The reaction O-[C3H9Si]* + MoO2Cl2 → O-MoOCl2(O[C3H9Si])* at a full inhibitor layer of (dimethylamino)trimethylsilane (bound by SiMe3(NMe2) + H* → SiC3H9* + C2H7N; 2.5 per nm²), less one molecule per cell, on NH2/OH/NH-terminated amorphous Si2N2O (1.7, 3.4 and 3.4 groups/nm², respectively) (1.18 nm² cell) was studied in rev-vdW-DF2//r²SCAN+rVV10 (remark: not checked against measurements; an unconfirmed saddle; its edge-sharing tetrahedra may be unusually reactive; one patch of a glass that a learned potential made; the slab has a lower form), where its energy of the transition state with respect to the separated reactants equals 1.24 eV and its E_a from the adsorbed state equals 2.13 eV.